Calculated properties

DFT-PBE run on YNb₂V₄Sn₆ [C222, #21] finished: electronic density of states near the Fermi level (within about 0.4 eV) = 0.634 states/eV per atom, enthalpy of mixing ΔH_mix from the P6/mmm end members YNb₆Sn₆ and YV₆Sn₆ = 13.80 meV/atom